Calculations on a neutral missing In atom (V_In) in InAlCTe [R3m] (vs. pure elements, 28 atoms/cell) with vdW-DF2 (remark: doubtful: it includes the strain energy of another functional's geometry) yield a defect formation energy of -2.09 eV.